Calculated properties

At the r²SCAN level, Sc2RhAl3 in R-3m, No. 166 shows an E_form of -0.79 eV atom⁻¹. At the r2SCAN+U level, caesium hexafluoromanganate(IV) in Fm-3m, No. 225 shows an E_form of -2.95 eV atom⁻¹. At the r²SCAN level, Ca4MgO5 in R-3m, No. 166 shows an E_form of -3.11 eV atom⁻¹. At the HSE06 level, magnesium wolframate in F-43m, No. 216 shows an E_form of -2.44 eV atom⁻¹. Experimentally, MgWO4 (P2/c) has a formation enthalpy of -345.2 kcal/mol (298 K). At the vdW-DF-cx level, LiPt2Se3 in P-3m1, No. 164 shows an E_form of -0.52 eV atom⁻¹. At the r²SCAN level, Re4CoIr in Amm2, No. 38 shows an E_form of -0.09 eV atom⁻¹. At the r²SCAN level, CaMn2Ge2 in I4/mmm, No. 139 shows an E_form of -0.52 eV atom⁻¹. According to r²SCAN, SrCa in Fd-3m has an E_form of 0.03 eV atom⁻¹. At the PBEsol level, Ta4AlC3 in P63/mmc, No. 194 shows an E_form of -0.65 eV atom⁻¹. According to r²SCAN, Cs2Ba(O2)2 in I-42d, No. 122 has an E_form of -1.50 eV atom⁻¹. According to r²SCAN, NaBaH3 in I4/mcm, No. 140 has an E_form of -0.47 eV atom⁻¹. At the HSE06 level, strontium hexafluorogermanate in R-3, No. 148 shows an E_form of -3.21 eV atom⁻¹.